DFT results

HSE06 on r2SCAN geometries gives an O atom (bonded to 2 In and 1 Ga; 2.73 Å from the defect) at an O vacancy holding two H (charge 0; as two H on metals; the missing O was bonded to 2 In and 2 Ga; nearest metals Ga at 1.8 Å, In at 2.1 Å, Ga at 2.4 Å, In at 2.5 Å and In at 3.6 Å) in non-crystalline InGaZnO₄ formed by cooling at 270 kelvin per picosecond (remark: such values missed their lab check; a learned potential made the glass) a ¹⁷O QCC (C_Q) of 4.82 MHz.